Calculated properties

We ran hybrid DFT (HSE06) on Si on Hf's site next to interstitial O in monoclinic HfO2 [P21/c] (charge -1, spin 1/2, about C1 symmetry, nucleus: O with 3 Hf at 2.00 to 2.14 Å and 1 O at 2.26 Å, 3.64 Å from the atom with the most spin) (remark: this charge is never the stable one) and found that its principal component of A(¹⁷O) with the smallest absolute value is -0.26 MHz, its ¹⁷O A-tensor eigenvalue of intermediate magnitude is -0.46 MHz, its principal component of A(¹⁷O) with the largest absolute value is -16.8 MHz and its core correction A1c to the ¹⁷O Fermi-contact hyperfine coupling is 4.34 MHz.
When a vacancy of Zn in InGaZnO4 [P2/m] (Ga and Zn ordered in rows, charge +1, spin 1/2, about C1 symmetry, nucleus: O with 1 O at 1.32 Å, 1 Ga at 2.03 Å and 1 Zn at 2.18 Å, 1.32 Å from the atom with the most spin) is calculated with hybrid DFT (HSE06) (remark: the state is in doubt), the principal component of A(¹⁷O) with the smallest absolute value is 20.7 MHz, the ¹⁷O A-tensor eigenvalue of intermediate magnitude is 25.5 MHz, the principal component of A(¹⁷O) with the largest absolute value is -166 MHz and the core correction A1c to the ¹⁷O Fermi-contact hyperfine coupling is 51.1 MHz.
When Al on Si's site next to F on O's site in α-quartz SiO2 [P3221] (charge -1, spin 1/2, about C1 symmetry, nucleus: O with 1 Si at 1.58 Å and 1 Al at 1.73 Å, 3.31 Å from the atom with the most spin) is calculated with hybrid DFT (HSE06) (remark: this charge is never the stable one), the principal component of A(¹⁷O) with the smallest absolute value is -39.8 MHz, the ¹⁷O A-tensor eigenvalue of intermediate magnitude is -39.9 MHz, the principal component of A(¹⁷O) with the largest absolute value is -48.3 MHz and the core correction A1c to the ¹⁷O Fermi-contact hyperfine coupling is 1.28 MHz.
We ran hybrid DFT (HSE06) on As on O's site in β-Ga2O3 [C2/m] (charge 0, spin 1/2, on the O site with 3 Ga at a mean 1.91 Å, about Cs symmetry, nucleus: O with 3 Ga at 1.86 to 1.95 Å, 2.81 Å from the atom with the most spin, mean of 2 alike) (remark: this charge is never the stable one) and found that its principal component of A(¹⁷O) with the smallest absolute value is -32.7 MHz, its ¹⁷O A-tensor eigenvalue of intermediate magnitude is -33.3 MHz, its principal component of A(¹⁷O) with the largest absolute value is -61.9 MHz and its core correction A1c to the ¹⁷O Fermi-contact hyperfine coupling is 7.34 MHz.
When a complex of a silicon-on-aluminum substitution and the aluminum vacancy in sapphire (Al₂O₃) (charge +1, spin 3/2, about C3 symmetry, nucleus: O with 4 Al at 1.86 to 2.07 Å, 2.28 Å from the atom with the most spin, mean of 3 alike) is calculated with hybrid DFT (HSE06) (remark: the ground state is unsure), the principal component of A(¹⁷O) with the smallest absolute value is -2.83 MHz, the ¹⁷O A-tensor eigenvalue of intermediate magnitude is -2.91 MHz, the principal component of A(¹⁷O) with the largest absolute value is -29.4 MHz and the core correction A1c to the ¹⁷O Fermi-contact hyperfine coupling is 7.24 MHz.